Computed values

surface reaction CH$_2$C(C)C_ads → CHC(C)C_ads + H_ads on single-crystal Ru(10$\bar{1}$5) | optB88-vdW//rev-vdW-DF2 (remark: not checked against measurements) | reaction energy E$_{rxn}$, non-interacting separate adsorbates 0.70 eV
surface step H$_2$O* + I* → HI* + OH* on the (111) face of molybdenum | optB88-vdW//rev-vdW-DF2 (remark: not checked against measurements) | reaction energy E$_{rxn}$, non-interacting separate adsorbates 1.36 eV